[r2SCAN+rVV10] AuSn4Te5 in #139: reflectance (450 nm) = 69 %, reflectance (550 nm) = 74 %, reflectance (633 nm) = 76 %, reflectance (650 nm) = 75 %